crystal; symmetry; system; functional; computed band-gap energy [eV]
W6SiAs; Pm-3, #200; -; DFT-HSE06; 0.00
HgZn3Se2Te2; P3m1; -1.5% uniaxial strain along [11-20]; DFT-HSE06; 0.45
In4PAsN2; P-42m; -; DFT (LDA); 0.00
SnTe2; R-3m; on the lattice of TiTe2; DFT (LDA); 0.00
Ta2NbWRu2; Cmmm, #65; -; HSE12s; 0.00
Lu2B; Fm-3m, #225; -; DFT-HSE06; 0.00
ZrZn; P4/mmm, #123; -; DFT-HSE06; 0.00
MgHgS2; P3m1, #156; uniaxial strain ∥ [1-100]: +2.25%; DD-RSH-CAM; 1.97